Simulation summary

At the DFT-r2SCAN level, stannite-type SnCdCu$_{2}$S$_{4}$ (-1% uniaxial strain along [110]) shows a strain-induced change in total energy of 0.569 meV atom⁻¹ and a stress along the uniaxial loading direction (positive for tension) of -0.796 GPa.